Calculated properties

When AgAuInGaO4 in P21/m is calculated with DD-r2SCANH with spin-orbit coupling, the DD-r2SCANH minimum direct gap minus fundamental gap is 0.30 eV. When chalcopyrite CdSnP2 in I-42d is calculated with DD-r2SCANH with spin-orbit coupling, the DD-r2SCANH minimum direct gap minus fundamental gap is 0.00 eV. When cesium aluminum tungstate in P-3m1, trigonal is calculated with DD-r2SCANH with spin-orbit coupling, the DD-r2SCANH minimum direct gap minus fundamental gap is 0.00 eV. When 3R-molybdenum diselenide is calculated with DD-r2SCANH with spin-orbit coupling, the DD-r2SCANH minimum direct gap minus fundamental gap is 0.39 eV.